* hydroxylated (101) face of α-cristobalite SiO₂ with 4.9 OH nm⁻² present as single silanols, band of the bend of OH bonded to Si (mixed with the Si-O stretch of OH bonded to Si; one mode per cell) at the reacting site after the step O-MoCl4* + N2H4 → O-MoCl3(NHNH2)* + HCl (earlier: MoCl5 binds at O-H and loses Cl as HCl), lateral cell size 1.6 nm²: PBEsol (remark: such values missed their lab check in r2SCAN+rVV10; the product may have lower forms) harmonic wavenumber 895 cm-1